formula, space group, functional, result
PtZrHfS₆, No. 156, HSE06+D3(BJ), volume 20.0 Å³/atom
Al₂IrRu₃Ti₂, No. 123, LDA, energy of formation -0.83 eV/atom